Simulation summary

DFT-PBE run on trigonal HgMg2Se3 (space group P-3m1) finished: atomic volume = 22.3 Å³ per atom
DFT-PBEsol run on monoclinic Al4SnO8 (space group C2/m) finished: smallest first-neighbour distance of aluminum = 1.762 Å, d_max from Al to its first coordination shell = 2.029 Å
PET-OMat-S (machine-learned potential) run on Fe3Pt3Pd2Ni4 (space group Pmm2), +3.38% shear strain between [010] and [100] finished: strain energy = 5.288 meV/atom, τ = 3.821 GPa
DFT-PBE run on orthorhombic Ti2NbVO8 (space group Cmm2), +3.6% uniaxial strain along [010], other dimensions held finished: average nearest-neighbor distance = 1.920 Å, smallest first-neighbour distance of oxygen = 1.865 Å, d_max from O to its first coordination shell = 2.172 Å
SCAN run on tetragonal K2ZrMoO6 (space group P4/mmm), at 4 GPa finished: N(E) within ~0.2 eV of EF = 0.106 states/eV per atom
MACE-MPA-0+D3(BJ) (machine-learned potential) run on tetragonal Sr2ZrSnO6 (space group P4/m) (remark: without LO-TO splitting) finished: top zone-centre optical mode = 724 cm-1
WC run on cubic PtCoSi (space group F-43m) (remark: doubtful: it includes the strain energy of another functional's geometry) finished: ΔHf = -0.54 eV/atom
DFT-r2SCAN run on Ge2C3 (space group R3m), on the lattice of Si2C3 finished: N(E) within ~0.2 eV of EF = 0.140 states/eV per atom
PBE+D3 run on cubic Na4I3Cl (space group Pm-3m) finished: electron effective mass = 0.31 m_0
DFT-PBE run on AlB3N4 (space group P-43m), +3% uniaxial strain along [111] finished: calculated band gap = 3.49 eV
DFT-PBE run on trigonal TiNbVN3 (space group P3m1), +1.6% biaxial strain in the (11-20) plane finished: atomic volume = 10.0 Å³ per atom
DFT (LDA) run on tetragonal Ag2Li3F5 (space group I4/mmm), at 4.5 GPa (remark: doubtful) finished: N(E) within ~0.2 eV of EF = 0.221 states/eV per atom